Calculated properties

Y6RhIn2 (P-62m, No. 189); r2SCAN; plasma energy ħω_p 2.56 eV; rms electron group velocity at E_F 2.87 ×10⁵ m/s; ρ·λ 25.5 ×10⁻¹⁶ Ω m²; minimum plasma energy ħω_p 1.58 eV; maximum plasma energy ħω_p 3.83 eV; product of bulk resistivity and mean free path (ρ_0λ) along the optimal axis 13.1 ×10⁻¹⁶ Ω m²
K3Ag2VCl9 (P-3m1, No. 164); r²SCAN+U+rVV10; magnetisation μ_0M 0.092 T; spin polarization P at the Fermi energy -94 %
Sr2TcO4 (I4/mmm, No. 139); r²SCAN shifted to the HSE06 gap; static index of refraction (electronic only) 2.22; high-frequency relative permittivity 4.94; 589 nm refractive index 2.36; birefringence Δn at long wavelengths 0.192; birefringence at 589 nm 0.307; Abbe number V_d 9.8
Cs2TlF5 (C2/m, No. 12); r2SCAN; calculated smallest direct band-gap energy E_g,dir 3.85 eV; calculated E_gap with SO coupling 3.82 eV
Ir2S3 (R-3c); r2SCAN; calculated smallest direct band-gap energy E_g,dir 1.45 eV; calculated E_gap with SO coupling 1.26 eV
rhombohedral Bi2Te3 (R-3m); r²SCAN+rVV10; electron effective mass 0.17 m₀; vs measured: electron mass = 0.58 m_e (tetradymite, density-of-states)
WMoRh2 (Pmm2); r2SCAN; average net Bader charge per W atom 0.69 e; average net Bader charge per Mo atom 0.68 e; average net Bader charge per Rh atom -0.68 e
YGeSbO5 (Pbca, No. 61); r2SCAN; mean Y Bader volume 12.3 Å^3; mean Ge Bader volume 7.8 Å^3; mean Sb Bader volume 19.0 Å^3; mean O Bader volume 14.2 Å^3
Na4PuO4(OH)3·2H2O (P-1, No. 2); r²SCAN+U; mean Na Bader volume 8.5 Å^3; mean Pu Bader volume 13.4 Å^3; mean O Bader volume 18.2 Å^3; mean H Bader volume 2.0 Å^3
Ni3Ti2Te3O16 (Cm, No. 8); r²SCAN+U; band gap pressure coefficient -20.2 meV/GPa; calculated volumetric deformation potential of the energy gap 1.74 eV; calculated hydrostatic deformation potential of the lowest direct gap (dE/d ln V) 1.75 eV; volume dependence of the magnetic moment, ∂ln m/∂ln V -0.01; bulk modulus (K) 86.3 GPa
RhPd3Sb2 (Ibam, No. 72); r2SCAN; nearest-neighbour Pd–Sb distance 2.61 Å; nearest-neighbour Rh–Sb distance 2.62 Å
YSc3 (P63/mmc, No. 194); r2SCAN; density of states at the Fermi energy 0.84 per eV per atom
ScZr2Ti2 (P4/mbm, No. 127); r2SCAN; plasma energy ħω_p 3.55 eV; rms electron group velocity at E_F 2.93 ×10⁵ m/s; ρ·λ 11.8 ×10⁻¹⁶ Ω m²; minimum plasma energy ħω_p 2.54 eV; maximum plasma energy ħω_p 4.98 eV; product of bulk resistivity and mean free path (ρ_0λ) along the optimal axis 6.06 ×10⁻¹⁶ Ω m²
MnFe14Zn (Cmmm); r2SCAN; magnetisation μ_0M 2.44 T; spin polarization P at the Fermi energy -61 %
NaBeScTe3 (Cmcm); r²SCAN shifted to the HSE06 gap+SOC; static index of refraction (electronic only) 2.81; high-frequency relative permittivity 7.89; 589 nm refractive index 3.27; birefringence Δn at long wavelengths 0.312; birefringence at 589 nm 0.627; photon energy at which the direct absorption coefficient reaches 1 μm⁻¹ 1.45 eV
LiTl4I5 (R-3m); r²SCAN+rVV10 shifted to the HSE06 gap; index of refraction at 589 nm for light polarized perpendicular to the c-axis 2.49; refractive index along the c axis at 589 nm 2.64
La3Al2Ge2 (C2/m, No. 12); r2SCAN; imaginary part of the dielectric constant due to interband transitions at 0.5 eV 39; imaginary part of the dielectric constant due to interband transitions at 0.75 eV 30; imaginary part of the dielectric constant due to interband transitions at 1 eV 21; imaginary part of the dielectric constant due to interband transitions at 1.25 eV 18; imaginary part of the dielectric constant due to interband transitions at 1.5 eV 19; imaginary part of the dielectric constant due to interband transitions at 2 eV 19
TlUSbO6 (Imma, No. 74); r²SCAN+SOC; spin-orbit-induced spin splitting in the valence band 0.00 meV; valence-band linear Rashba/Dresselhaus spin-splitting coefficient 0.00 eV Å; SOC-induced conduction-band spin splitting 0.00 meV; CB spin-splitting coefficient α 0.00 eV Å
Mn5Nb(PO4)6 (P1, No. 1); HSE06; calculated smallest direct band-gap energy E_g,dir 2.84 eV
Ni2RhS4 (P-1); r2SCAN; bulk elastic modulus 103 GPa
FeCu4ZnAl2 (P4/mmm, No. 123); r2SCAN; plasma energy ħω_p 6.51 eV; rms electron group velocity at E_F 9.57 ×10⁵ m/s; ρ·λ 12.1 ×10⁻¹⁶ Ω m²; minimum plasma energy ħω_p 5.91 eV; maximum plasma energy ħω_p 6.80 eV; product of bulk resistivity and mean free path (ρ_0λ) along the optimal axis 10.9 ×10⁻¹⁶ Ω m²
Ba2Rh5B4 (Fmmm, No. 69); r2SCAN; B NQCC (absolute value) 0.536 MHz; highest nuclear quadrupole resonance frequency of boron 0.282 MHz
K2Sc2HfSe6 (C2/m, No. 12); r²SCAN+rVV10; density of states effective mass for electrons 1.9 m₀; electron effective density of states (Nc) at 300 K 6.3e+19 cm⁻³; gap to the next-higher conduction band 0.23 eV; m_h 0.54 m₀; hole DOS mass m_dh 1.4 m₀; effective density of states in the valence band at 300 K 4.3e+19 cm⁻³
FrNiGaF6 (Imma); r²SCAN+U; principal EFG component V_zz at the Fr site 2.27 ×10²¹ V/m²; Fr-site field-gradient asymmetry parameter 0.12; principal EFG component V_zz at the Ni site -3.91 ×10²¹ V/m²; Ni-site field-gradient asymmetry parameter 0.04; Ni NQCC (absolute value) 15.3 MHz; highest nuclear quadrupole resonance frequency of nickel 7.66 MHz
CaHf(AsO4)2 (C2/m, No. 12); HSE06; calculated band-gap energy 5.43 eV
SrCu (P63/mmc, No. 194); r²SCAN+rVV10; imaginary part of the dielectric constant due to interband transitions at 0.5 eV 61; imaginary part of the dielectric constant due to interband transitions at 0.75 eV 34; imaginary part of the dielectric constant due to interband transitions at 1 eV 20; imaginary part of the dielectric constant due to interband transitions at 1.25 eV 15; imaginary part of the dielectric constant due to interband transitions at 1.5 eV 16; imaginary part of the dielectric constant due to interband transitions at 2 eV 6.2
Ba2PdIn2 (C2/m, No. 12); r2SCAN; partial DOS of Ba 5d states at E_F per eV and Ba atom 0.62; partial DOS of Pd 4d states at E_F per eV and Pd atom 0.22; partial DOS of In 5s states at E_F per eV and In atom 0.043; partial DOS of In 5p states at E_F per eV and In atom 0.92
HfFe4Ag (F-43m, No. 216); r²SCAN+SOC; spin magnetization μ₀M 1.25 T
CaAuGa (Pnma, No. 62); r2SCAN; unscreened plasma energy of the conduction electrons 4.10 eV; unscreened plasma energy (minimum over polarisation directions) 3.23 eV; lowest plasmon energy 12.42 eV; opaque-surface solar absorptance α_sol 39 %; T_lum (film thickness 10 nm) 26 %; hyperbolic spectral bandwidth Δ(ħω) 0.00 eV
CoSn2 (C2/m, No. 12); r2SCAN; formation energy from the elements 0.14 eV atom⁻¹
Ca2HfZrP4 (P2/m, No. 10); r2SCAN; imaginary part of the dielectric constant due to interband transitions at 0.5 eV 1.3; imaginary part of the dielectric constant due to interband transitions at 0.75 eV 0.41; imaginary part of the dielectric constant due to interband transitions at 1 eV 4.8; imaginary part of the dielectric constant due to interband transitions at 1.25 eV 18; imaginary part of the dielectric constant due to interband transitions at 1.5 eV 20; imaginary part of the dielectric constant due to interband transitions at 2 eV 15
Au2Am(SO4)4 (C2/m, No. 12); r2SCAN; nearest-neighbour S–O distance 1.46 Å; nearest-neighbour Au–O distance 2.00 Å; nearest-neighbour Am–O distance 2.45 Å